Computed values

BiTeF (P6_3mc), +2% biaxial strain in the (0001) plane, other dimensions held / r²SCAN / static permittivity: 68
rock-salt SrO (Fm-3m), -1.6% biaxial strain in the (001) plane / r²SCAN+D3(BJ)-ATM / static permittivity: 16 [experiment: unstrained SrO (cubic, Fm-3m): static permittivity 13.3]
fergusonite LaNbO4 (C2/c), -0.8% uniaxial strain along [001] / PBEsol / static permittivity: 23 [experiment: unstrained LaNbO4 (C2/c): static permittivity 20 (ceramic, at microwave frequency)]
rubidium thallium iodide RbTlI2 (R3m) / PBEsol / static permittivity: 10
cesium lithium selenide CsLiSe (P-6m2) / PBEsol / static permittivity: 9
MgCdO2 (R3m), at 8 GPa / PBEsol (remark: doubtful) / static permittivity: 8
ordered Cd0.75Mg0.25Se0.75Te0.25 (P3m1) / PBEsol (remark: doubtful) / static permittivity: 10
lanthanum hafnium zirconium oxide La2HfZrO7 (Cm), at 15 GPa / r²SCAN / static permittivity: 22
cesium magnesium arsenide CsMg4As3 (P4/mmm) / r²SCAN / static permittivity: 12
MgS (F-43m) / r²SCAN / static permittivity: 6 [experiment: MgS (rock salt, Fm-3m): static permittivity 11]
MgZn5S3Se3 (P3m1) / PBEsol / static permittivity: 9
MgCdZn2S4 (R3m), -3.6% uniaxial strain along [11-20], other dimensions held / PBEsol / static permittivity: 8
sodium scandium bismuth oxide NaScBi2O6 (R3), -3% biaxial strain in the (0001) plane / r²SCAN / static permittivity: 20
ScInAl2N4 (R3m) / PBEsol / static permittivity: 32
PbScO2F (P2_1/m) / r²SCAN / static permittivity: 18
ordered BeCd0.25Zn0.75Se2 (P3m1) / PBEsol / static permittivity: 9